First-principles data

| Formula | Space group | Case | Method | Remark | Result |
|---|---|---|---|---|---|
| α-quartz silicon dioxide | - | Ge-Cu pair (Ge_Si–Cu_i), charge 0, spin 1/2, about C1 symmetry, nucleus: O with 1 Si at 1.61 Å, 1 Cu at 1.93 Å and 1 Ge at 2.09 Å, 1.93 Å from the atom with the most spin | r2SCAN on HSE06 geometries | this charge is never the stable one | electric quadrupole interaction constant eQV_zz/h of O-17 -2.89 MHz; spin-up minus spin-down electron count in the atom's Voronoi cell 0.189 electrons |
| monoclinic HfO2 | P21/c | Al on Hf's site next to S on O's site, charge 0, spin 1/2, on the O site with 3 Hf at a mean 2.08 Å, about C1 symmetry, nucleus: O with 3 Hf at 2.05 to 2.14 Å, 2.67 Å from the atom with the most spin | r2SCAN on HSE06 geometries | this charge is never the stable one | electric quadrupole interaction constant eQV_zz/h of O-17 2.00 MHz; spin-up minus spin-down electron count in the atom's Voronoi cell 0.052 electrons |
| alpha-Al2O3 | R-3c | Hg on Al's site, charge 0, spin 1/2, about C1 symmetry, nucleus: O with 3 Al at 1.82 to 1.94 Å and 1 Hg at 2.08 Å, 3.0 Å from the atom with the most spin | r2SCAN on HSE06 geometries | the sign means little, as η is near 1 | electric quadrupole interaction constant eQV_zz/h of O-17 -2.68 MHz |
| hafnium orthosilicate | I41/amd, no. 141 | Sn incorporated on the Hf sublattice, charge -1, spin 1/2, about D2d symmetry, nucleus: O with 1 Si at 1.61 Å, 1 Hf at 2.17 Å and 1 Sn at 2.20 Å, 2.2 Å from the atom with the most spin, mean of 4 alike | r2SCAN on HSE06 geometries | this charge is never the stable one | electric quadrupole interaction constant eQV_zz/h of O-17 3.04 MHz; spin-up minus spin-down electron count in the atom's Voronoi cell 0.071 electrons |
| A-lanthanum(III) oxide | - | N-Si pair (N_O–Si_La), charge +1, spin 1/2, on the O site with 6 La at a mean 2.73 Å, about Cs symmetry, nucleus: O with 1 Si at 1.65 Å and 3 La at 2.67 to 2.82 Å, 3.15 Å from the atom with the most spin, mean of 2 alike | r2SCAN on HSE06 geometries | this charge is never the stable one | electric quadrupole interaction constant eQV_zz/h of O-17 -2.94 MHz; spin-up minus spin-down electron count in the atom's Voronoi cell 0.018 electrons |
| anatase TiO2 | I41/amd | vanadium (V, which isn't a vacancy) on Ti's site, charge 0, spin 1/2, about Cs symmetry, nucleus: O with 1 V at 1.87 Å and 2 Ti at 1.97 to 1.98 Å, 1.87 Å from the atom with the most spin | r2SCAN on HSE06 geometries | - | electric quadrupole interaction constant eQV_zz/h of O-17 0.68 MHz; spin-up minus spin-down electron count in the atom's Voronoi cell -0.007 electrons |
| monoclinic zirconium oxide | - | Bi incorporated on the Zr sublattice, charge 0, spin 1/2, about C1 symmetry, nucleus: O with 3 Zr at 2.16 to 2.24 Å and 1 Bi at 2.27 Å, 2.27 Å from the atom with the most spin | r2SCAN on HSE06 geometries | this charge is never the stable one | electric quadrupole interaction constant eQV_zz/h of O-17 -2.40 MHz; spin-up minus spin-down electron count in the atom's Voronoi cell 0.135 electrons |
| beta-Ga2O3 | C2/m | F on O's site next to Fe on Ga's site, charge 0, spin 2, on the O site with 3 Ga at a mean 1.91 Å and the Ga site with 6 O at a mean 2.00 Å, about C1 symmetry, nucleus: O with 3 Ga at 1.84 to 2.03 Å and 1 Fe at 2.13 Å, 2.13 Å from the atom with the most spin | DD-PBE0 on HSE06 geometries | the sign means little, as η is near 1 | electric quadrupole interaction constant eQV_zz/h of O-17 3.17 MHz |
| magnesia | - | Zr incorporated on the Mg sublattice, charge +1, spin 1/2, about D4h symmetry, nucleus: O with 6 Mg at 2.07 to 2.11 Å, 4.71 Å from the atom with the most spin, mean of 8 alike | r2SCAN on HSE06 geometries | - | electric quadrupole interaction constant eQV_zz/h of O-17 0.16 MHz; spin-up minus spin-down electron count in the atom's Voronoi cell 0.001 electrons |
| ZrSiO4 | I41/amd | Al on Si's site next to N on O's site, charge +3, spin 1/2, about C1 symmetry, nucleus: O with 1 Si at 1.63 Å and 2 Zr at 2.16 to 2.23 Å, 3.17 Å from the atom with the most spin | r2SCAN on HSE06 geometries | - | electric quadrupole interaction constant eQV_zz/h of O-17 -2.21 MHz; spin-up minus spin-down electron count in the atom's Voronoi cell 0.006 electrons |
| hafnium zirconate | Pc, no. 7 | Y incorporated on the Zr sublattice, polar orthorhombic phase, Hf and Zr in alternate (001) planes, charge +1, spin 1, about C1 symmetry, nucleus: O with 2 Hf at 2.08 to 2.13 Å, 1 Zr at 2.20 Å and 1 Y at 3.04 Å, 4.61 Å from the atom with the most spin | r2SCAN on HSE06 geometries | a lower, rearranged state exists | electric quadrupole interaction constant eQV_zz/h of O-17 0.72 MHz; spin-up minus spin-down electron count in the atom's Voronoi cell 0.064 electrons |
| antiferrodistortive strontium titanium oxide | - | Cr incorporated on the Ti sublattice, charge 0, spin 1, about C1 symmetry, nucleus: O with 1 Cr at 1.81 Å, 1 Ti at 2.12 Å and 2 Sr at 2.63 to 2.67 Å, 1.81 Å from the atom with the most spin | DFT-HSE06 | some of the distortion may be the host's own; the sign means little, as η is near 1 | electric quadrupole interaction constant eQV_zz/h of O-17 3.30 MHz; quadrupole asymmetry parameter 0.93 |